Calculated properties

* silicon-I, Pt–N defect pair (Pt_{Si}–N_{Si}), charge 0, spin 1/2, about C1 symmetry, nucleus: Si with 3 Si at 2.35 to 2.36 Å and 1 Pt at 2.37 Å, 2.37 Å from the atom with the most spin: r²SCAN on HSE06 geometries (remark: this charge is never the stable one) spin density integrated over the atom's Voronoi cell 0.182 electrons